optB88-vdW//rev-vdW-DF2 run on transfer of one hydrogen atom from NH3* to the surface, leaving NH2*, on Ru(0001) initially covered with 1.9 Cp rings/nm², 1.59 nm² cell (remark: the same calculation in rev-vdW-DF2 missed its lab check on clean surfaces' barriers; the clean surface's cell may differ in width) finished: TS energy shift, covered minus clean surface, gas-referenced = 0.20 eV
optB88-vdW//rev-vdW-DF2 run on NH3* → NH2* + H* on Rh(111) precovered with 7.9 NH/nm², 1.01 nm² cell (remark: the same calculation in rev-vdW-DF2 missed its lab check on clean surfaces' barriers; the layer rearranges into a higher form than its reference, and a lower one may exist; it binds differently on the clean surface) finished: TS energy shift, covered minus clean surface, gas-referenced = 0.68 eV
rev-vdW-DF2 run on decomposition of *Al(C2H5)3 to *Al(C2H5)2 and *C2H5 over Al-terminated θ-CuAl2(001) already covered by 8.2 Cl adatoms per nm², 1.46 nm² cell (remark: this method missed its lab check on clean surfaces' barriers; the surface itself rearranges; it binds differently on the clean surface) finished: TS energy shift, covered minus clean surface, gas-referenced = 0.90 eV
optB88-vdW//rev-vdW-DF2 run on the reaction MoO2Cl2* → MoOCl2* + O* on Si-terminated tetragonal MoSi2(112) precovered with 7.3 H per nm², 1.24 nm² cell (remark: the same calculation in rev-vdW-DF2 missed its lab check on clean surfaces' barriers; the surface itself rearranges; the layer rearranges into a higher form than its reference, and a lower one may exist; the clean surface was searched harder than the layer) finished: TS energy shift, covered minus clean surface, gas-referenced = 0.26 eV
optB88-vdW//rev-vdW-DF2 run on reaction SiH3Cl* → SiH3* + Cl* on Si-terminated C54-TiSi2(111) precovered with 10.3 Cl per nm², 1.36 nm² cell (remark: the same calculation in rev-vdW-DF2 missed its lab check on clean surfaces' barriers; the layer has a lower arrangement that the search missed; the barrier may be too high, as the path starts above the reactants' lowest state; the surface itself rearranges; counts from the reactant's rearranged layer; the top may be too high, as its layer is in a higher form than the reactant's; may include a further rebuilding of the surface; the clean surface's value is doubtful) finished: TS energy shift, covered minus clean surface, gas-referenced = 2.10 eV
rev-vdW-DF2 run on loss of one H atom from adsorbed HCOOH to the Mo(110) surface, leaving HCOO* and H*, at a fluorine precoverage of 10.7 atoms per nm², 1.12 nm² cell (remark: this method missed its lab check on clean surfaces' barriers; the layer has a lower arrangement that the search missed; the barrier may be too high, as the path starts above the reactants' lowest state) finished: TS energy shift, covered minus clean surface, gas-referenced = 0.51 eV
RPBE//rev-vdW-DF2 run on the reaction H2* → 2 H* on Ir(111) precovered with 23.3 B per nm², 1.03 nm² cell (remark: the search may have missed a lower arrangement of the layer; the clean surface's value is doubtful) finished: TS energy shift, covered minus clean surface, gas-referenced = 0.17 eV
rev-vdW-DF2 run on transfer of one chlorine atom from SiH2Cl2* to the surface, leaving SiH2Cl*, on Ni/Si-terminated NiSi(111) with Si preadsorbed at an areal density of 2.6 nm⁻², 1.16 nm² cell (remark: this method missed its lab check on clean surfaces' barriers; the clean surface's value is doubtful) finished: TS energy shift, covered minus clean surface, gas-referenced = 0.61 eV
r2SCAN+rVV10//rev-vdW-DF2 run on surface reaction Co(CO)3(NO)(a) → Co(CO)3(a) + NO(a) on Si-terminated CoSi2(111) with O preadsorbed at 2.7 atoms nm⁻², 1.12 nm² cell (remark: the same calculation in rev-vdW-DF2 missed its lab check on clean surfaces' barriers; the surface itself rearranges; the clean surface's value is doubtful; DFT didn't follow the whole path) finished: TS energy shift, covered minus clean surface, gas-referenced = 0.10 eV
rev-vdW-DF2 run on the reaction Al(CH3)3* → Al(CH3)2* + CH3* on Al-terminated RuAl(100) precovered with 6.5 CH3 per nm², 1.07 nm² cell (remark: this method missed its lab check on clean surfaces' barriers; the layer rearranges into a higher form than its reference, and a lower one may exist; only an estimate, as no saddle converged; it binds differently on the clean surface) finished: TS energy shift, covered minus clean surface, gas-referenced = 1.31 eV
rev-vdW-DF2 run on reaction Ti(CH3)2Cp2* → Ti(cyclo[CCHCHCHCH])(CH3)2(Cp)* + H* on Al-terminated Al3Ti(110) precovered with 2.7 CH3CH(CH2)CH3 per nm², 1.87 nm² cell (remark: this method missed its lab check on clean surfaces' barriers; the barrier may be too high, as the path starts above the reactants' lowest state; the clean surface's value is doubtful) finished: TS energy shift, covered minus clean surface, gas-referenced = 0.22 eV
r2SCAN+rVV10//rev-vdW-DF2 run on the reaction Ni(CH2CHCH2)(Cp)* → Ni(cyclo[CCHCHCHCH])(CH2CHCH2)* + H* on Al/Ni-terminated NiAl(110) precovered with 0.6 Ni(Cp) per nm², 1.64 nm² cell (remark: the same calculation in rev-vdW-DF2 missed its lab check on clean surfaces' barriers; DFT didn't follow the whole path; the clean surface's cell may differ in width) finished: TS energy shift, covered minus clean surface, gas-referenced = 0.00 eV
r2SCAN+rVV10//rev-vdW-DF2 run on reaction Si2H6* → 2 SiH3* on Si-terminated NiSi2(111) precovered with 3.3 acac per nm², 1.54 nm² cell, acac: acetylacetonate (remark: the same calculation in rev-vdW-DF2 missed its lab check on clean surfaces' barriers; the clean surface's cell may differ in width) finished: TS energy shift, covered minus clean surface, gas-referenced = 0.59 eV
RPBE//rev-vdW-DF2 run on Cl loss from SiH2Cl2* to give SiH2Cl* and Cl* on the Si-terminated (10-12) facet of NbSi2 already carrying 5.2 I adatoms per nm², 1.53 nm² cell (remark: the surface itself rearranges; it binds differently on the clean surface) finished: TS energy shift, covered minus clean surface, gas-referenced = 1.61 eV